Computed values

compound & case & theory & remark & result \\
\hline
amorphous SiO2 with 4.1 OH per nm² & MoCl5 adsorbed on a full inhibitor layer of acetic acid (bound by AcOH + OH* → C2H3O2* + H2O; 3.4 per nm²), 1.45 nm² cell & transition-state theory on HSE06-D3(BJ)//r²SCAN+rVV10 & not checked against measurements; one patch of a glass that a learned potential made; the slab has a lower form; with estimated vibrations & activation energy of non-dissociative desorption at 400 °C (Arrhenius) 1.10 eV; base-10 logarithm of the rate constant for desorption of the intact molecule in s⁻¹ at 250 °C 6.9; base-10 logarithm of the rate constant for desorption of the intact molecule in s⁻¹ at 400 °C 9.3; base-10 logarithm of the rate constant for desorption of the intact molecule in s⁻¹ at 550 °C 10.8 \\
W native oxide, modeled as a-WO3 with 4.1 OH/nm² & HfCl4 adsorbed on a full inhibitor layer of acetic acid (bound by AcOH + OH* → C2H3O2* + H2O; 3.4 per nm²), less one molecule per cell,, 1.46 nm² periodic slab model & transition-state theory on r²SCAN+rVV10 & not checked against measurements; a structure isn't fully relaxed; one patch of a glass that a learned potential made; with estimated vibrations & activation energy of non-dissociative desorption at 250 °C (Arrhenius) 1.43 eV; log10 of the attempt frequency for molecular desorption in s⁻¹ at 250 °C 17.1; base-10 logarithm of the rate constant for desorption of the intact molecule in s⁻¹ at 150 °C -0.1; base-10 logarithm of the rate constant for desorption of the intact molecule in s⁻¹ at 250 °C 3.2; base-10 logarithm of the rate constant for desorption of the intact molecule in s⁻¹ at 350 °C 5.4 \\
W(110) (clean surface) & tetrakis(dimethylamido)molybdenum adsorbed on a full inhibitor layer of (dimethylamino)trimethylsilane (bound by SiMe3(NMe2) → SiC5H14N* + ½ H2; 2.0 per nm²), less one molecule per cell,, 1.48 nm² periodic slab model & transition-state theory on optB88-vdW//r²SCAN+rVV10 & not checked against measurements; with estimated vibrations & activation energy of non-dissociative desorption at 250 °C (Arrhenius) 2.69 eV; base-10 logarithm of the rate constant for desorption of the intact molecule in s⁻¹ at 150 °C -8.9; base-10 logarithm of the rate constant for desorption of the intact molecule in s⁻¹ at 250 °C -2.8; base-10 logarithm of the rate constant for desorption of the intact molecule in s⁻¹ at 350 °C 1.4 \\
Si(100)-(2×1) surface with one OH and one H per dimer and all OH groups aligned on one side of the row & bis(ethylcyclopentadienyl)ruthenium adsorbed on a full inhibitor layer of (dimethylamino)trimethylsilane (bound by SiMe3(NMe2) + H* → SiC3H9* + C2H7N; 3.4 per nm²), 1.18 nm² periodic slab model & transition-state theory on HSE06-D3(BJ)//r²SCAN+rVV10 & not checked against measurements; crowded by its periodic images; with estimated vibrations & activation energy of non-dissociative desorption at 250 °C (Arrhenius) 0.57 eV; base-10 logarithm of the rate constant for desorption of the intact molecule in s⁻¹ at 150 °C 11.4; base-10 logarithm of the rate constant for desorption of the intact molecule in s⁻¹ at 250 °C 12.7 \\
non-crystalline HfO2 with 6.7 surface OH groups per square nanometer & pentakis(dimethylamido)tantalum adsorbed, 1.19 nm² periodic slab model & transition-state theory on rev-vdW-DF2//r²SCAN+rVV10 & not checked against measurements; a lower, reacted state exists; one patch of a glass that a learned potential made & activation energy of non-dissociative desorption at 250 °C (Arrhenius) 1.01 eV; base-10 logarithm of the rate constant for desorption of the intact molecule in s⁻¹ at 150 °C 8.1; base-10 logarithm of the rate constant for desorption of the intact molecule in s⁻¹ at 250 °C 10.5; base-10 logarithm of the rate constant for desorption of the intact molecule in s⁻¹ at 350 °C 12.0; base-10 logarithm of the rate constant for desorption of the intact molecule in s⁻¹ at 450 °C 13.1 \\
Mo(110) (clean surface) & MoCl5 adsorbed on a full inhibitor layer of 1,2,4-triazole (bound by triazole → C2H3N3*; 2.6 per nm²), 1.54 nm² periodic slab model & transition-state theory on optB88-vdW//r²SCAN+rVV10 & not checked against measurements; with estimated vibrations & activation energy of non-dissociative desorption at 400 °C (Arrhenius) 2.10 eV; base-10 logarithm of the rate constant for desorption of the intact molecule in s⁻¹ at 250 °C -2.2; base-10 logarithm of the rate constant for desorption of the intact molecule in s⁻¹ at 400 °C 2.4; base-10 logarithm of the rate constant for desorption of the intact molecule in s⁻¹ at 550 °C 5.2 \\
disordered RuO2 layer on Ru(0001), with 3.8 OH per nm² (a model of ruthenium's native oxide) & tricarbonyl(trimethylenemethane)ruthenium adsorbed on a full inhibitor layer of bis(dimethylamino)dimethylsilane (bound by SiMe2(NMe2)2 + H* → SiC4H12N* + C2H7N; 1.9 per nm²), less one molecule per cell,, 1.57 nm² cell & transition-state theory on r²SCAN+rVV10 & not checked against measurements; one patch of a glass that a learned potential made; with estimated vibrations & activation energy of non-dissociative desorption at 250 °C (Arrhenius) 0.81 eV; log10 of the attempt frequency for molecular desorption in s⁻¹ at 250 °C 17.6; base-10 logarithm of the rate constant for desorption of the intact molecule in s⁻¹ at 150 °C 7.9; base-10 logarithm of the rate constant for desorption of the intact molecule in s⁻¹ at 250 °C 9.7; base-10 logarithm of the rate constant for desorption of the intact molecule in s⁻¹ at 350 °C 11.0 \\
Si0.5Ge0.5(100), with OH on each dimer's Si and H on its Ge, on alternate sides of the row & (dimethylamino)trimethylsilane adsorbed, 1.22 nm² periodic slab model & transition-state theory on rev-vdW-DF2//r²SCAN+rVV10 & not checked against measurements; one random arrangement of the alloy & activation energy of non-dissociative desorption at 250 °C (Arrhenius) 0.74 eV; base-10 logarithm of the rate constant for desorption of the intact molecule in s⁻¹ at 150 °C 9.2; base-10 logarithm of the rate constant for desorption of the intact molecule in s⁻¹ at 250 °C 10.9; base-10 logarithm of the rate constant for desorption of the intact molecule in s⁻¹ at 350 °C 12.0; base-10 logarithm of the rate constant for desorption of the intact molecule in s⁻¹ at 450 °C 12.8 \\
bare Cu(111) & RuO4 adsorbed on a full inhibitor layer of butylphosphonic acid (bound by BuPO3H2 → PC4H10O3* + ½ H2; 5.4 per nm²), less one molecule per cell,, 1.48 nm² cell & transition-state theory on rev-vdW-DF2//r²SCAN+rVV10 & not checked against measurements; it binds more strongly between the inhibitors; the adsorbed precursor is ionized, so this holds only at about one per cell; the reference layer relaxed to a lower form; with estimated vibrations & activation energy of non-dissociative desorption at 250 °C (Arrhenius) 0.52 eV; base-10 logarithm of the rate constant for desorption of the intact molecule in s⁻¹ at 150 °C 9.2; base-10 logarithm of the rate constant for desorption of the intact molecule in s⁻¹ at 250 °C 10.4; base-10 logarithm of the rate constant for desorption of the intact molecule in s⁻¹ at 350 °C 11.2 \\
Cu2O(100) with 5.6 bridging OH/nm² (model of native copper oxide) & tetrakis(dimethylamido)hafnium adsorbed on a full inhibitor layer of aniline (bound by aniline + OH* → C6H6N* + H2O; 4.2 per nm²), 1.43 nm² periodic slab model & transition-state theory on HSE06-D3(BJ)//r²SCAN+rVV10 & not checked against measurements; with estimated vibrations & activation energy of non-dissociative desorption at 250 °C (Arrhenius) 0.64 eV; base-10 logarithm of the rate constant for desorption of the intact molecule in s⁻¹ at 150 °C 11.4; base-10 logarithm of the rate constant for desorption of the intact molecule in s⁻¹ at 250 °C 12.9 \\
non-crystalline Si3N4 with 4.3 surface NH2 and 4.3 surface NH per square nanometer & tricarbonyl(trimethylenemethane)ruthenium adsorbed on a full inhibitor layer of benzotriazole (bound by benzotriazole + NH2* → C6H4N3* + NH3; 3.4 per nm²), 1.16 nm² periodic slab model & transition-state theory on optB88-vdW//r²SCAN+rVV10 & not checked against measurements; one patch of a glass that a learned potential made; the slab has a lower form; with estimated vibrations & activation energy of non-dissociative desorption at 250 °C (Arrhenius) 0.67 eV; base-10 logarithm of the rate constant for desorption of the intact molecule in s⁻¹ at 150 °C 9.5; base-10 logarithm of the rate constant for desorption of the intact molecule in s⁻¹ at 250 °C 11.1; base-10 logarithm of the rate constant for desorption of the intact molecule in s⁻¹ at 350 °C 12.1 \\
non-crystalline Ta2O5 with 4.7 surface OH groups per square nanometer & MoO2Cl2 adsorbed, 1.27 nm² periodic slab model & transition-state theory on optB88-vdW//r²SCAN+rVV10 & not checked against measurements; includes a surface proton's move; one patch of a glass that a learned potential made; the slab has a lower form & activation energy of non-dissociative desorption at 250 °C (Arrhenius) 1.59 eV; base-10 logarithm of the rate constant for desorption of the intact molecule in s⁻¹ at 150 °C -0.3; base-10 logarithm of the rate constant for desorption of the intact molecule in s⁻¹ at 250 °C 3.4; base-10 logarithm of the rate constant for desorption of the intact molecule in s⁻¹ at 350 °C 5.8; base-10 logarithm of the rate constant for desorption of the intact molecule in s⁻¹ at 450 °C 7.6 \\
non-crystalline Al2O3 with 7.2 surface OH groups per square nanometer & bis(ethylbenzene)molybdenum adsorbed, 2.22 nm² periodic slab model & transition-state theory on rev-vdW-DF2//r²SCAN+rVV10 & not checked against measurements; one patch of a glass that a learned potential made; the slab has a lower form & activation energy of non-dissociative desorption at 250 °C (Arrhenius) 0.84 eV; base-10 logarithm of the rate constant for desorption of the intact molecule in s⁻¹ at 150 °C 8.1; base-10 logarithm of the rate constant for desorption of the intact molecule in s⁻¹ at 250 °C 10.0; base-10 logarithm of the rate constant for desorption of the intact molecule in s⁻¹ at 350 °C 11.3; base-10 logarithm of the rate constant for desorption of the intact molecule in s⁻¹ at 450 °C 12.2 \\
pristine (100) surface of TiN & tricarbonyl(trimethylenemethane)ruthenium adsorbed on a full inhibitor layer of HCOOH (bound by HCOOH → CHO2* + ½ H2; 5.6 per nm²), less one molecule per cell,, 1.78 nm² periodic slab model & transition-state theory on r²SCAN+rVV10 & not checked against measurements; with estimated vibrations & activation energy of non-dissociative desorption at 250 °C (Arrhenius) 1.05 eV; log10 of the attempt frequency for molecular desorption in s⁻¹ at 250 °C 19.3; base-10 logarithm of the rate constant for desorption of the intact molecule in s⁻¹ at 150 °C 6.9; base-10 logarithm of the rate constant for desorption of the intact molecule in s⁻¹ at 250 °C 9.3; base-10 logarithm of the rate constant for desorption of the intact molecule in s⁻¹ at 350 °C 10.9 \\
Ru(0001) (clean surface) & MoCl5 adsorbed on a full inhibitor layer of ethanol (bound by EtOH → C2H5O* + ½ H2; 5.7 per nm²), 1.57 nm² periodic slab model & transition-state theory on rev-vdW-DF2//r²SCAN+rVV10 & not checked against measurements; it binds more strongly between the inhibitors; the adsorbed precursor is ionized, so this holds only at about one per cell; with estimated vibrations & activation energy of non-dissociative desorption at 400 °C (Arrhenius) 1.28 eV; base-10 logarithm of the rate constant for desorption of the intact molecule in s⁻¹ at 250 °C 4.4; base-10 logarithm of the rate constant for desorption of the intact molecule in s⁻¹ at 400 °C 7.2; base-10 logarithm of the rate constant for desorption of the intact molecule in s⁻¹ at 550 °C 9.0 \\
Co(0001) (clean surface) & tetrakis(dimethylamido)hafnium adsorbed on a full inhibitor layer of aniline (bound by aniline → C6H6N* + ½ H2; 2.0 per nm²), less one molecule per cell,, 1.47 nm² periodic slab model & transition-state theory on optB88-vdW//r²SCAN+rVV10 & not checked against measurements; it binds more strongly between the inhibitors; rates may be too high at low temperature; with estimated vibrations & activation energy of non-dissociative desorption at 250 °C (Arrhenius) 1.23 eV; base-10 logarithm of the rate constant for desorption of the intact molecule in s⁻¹ at 150 °C 4.4; base-10 logarithm of the rate constant for desorption of the intact molecule in s⁻¹ at 250 °C 7.3; base-10 logarithm of the rate constant for desorption of the intact molecule in s⁻¹ at 350 °C 9.2 \\